First-principles data

crystal; space group; theory; volume [Å^3/atom]
Zr4Zn2In5; P2/m, monoclinic; r²SCAN; 20.9